Simulation summary

[DD-PBE0 on HSE06 geometries] beta-Ga2O3 in C2/m, Li on Ga's site next to S on O's site, charge -1, spin 1/2, on the Ga site with 4 O at a mean 1.84 Å and the O site with 3 Ga at a mean 1.91 Å, about Cs symmetry, nucleus: Ga with 4 O at 1.83 to 1.87 Å, 3.29 Å from the atom with the most spin, mean of 2 alike (remark: this charge is never the stable one): ⁶⁹Ga quadrupole coupling constant = 17.5 MHz, Voronoi spin population of the atom = 0.002 electrons
[PBEsol on r2SCAN geometries] cobalt interstitial in amorphous LaAlO₃, q = +2, mean over supercells (remark: not checked against measurements; a learned potential made the glass; a lower path may be missing): overall barrier to travel 10 Å from the most stable position = 1.98 eV
[HISS] Ga on Al's site near the interface of amorphous Al2O3 on amorphous InGa3Zn2O8, 0.3 Å into the amorphous Al2O3 from interface 2, at a site bonded to 4 O (remark: one site in one model; a metastable level in HSE06; the same calculation in HSE06 missed its lab check): (+1/0) charge transition level above the a-InGa₃Zn₂O₈ VBM = 1.25 eV
[DFT-r2SCAN] RuO₂ in P4₂/mnm, rutile-type, (110)[001] shear, all other stress components relaxed (remark: run without spin, though a magnetic state lies lower at the highest stress): lowest vibrational frequency of a small supercell strained 17.5% in shear (rigid translations removed, imaginary shown as negative) = 1.72 THz, lowest vibrational frequency of a small supercell strained 24.5% in shear (rigid translations removed, imaginary shown as negative) = 1.52 THz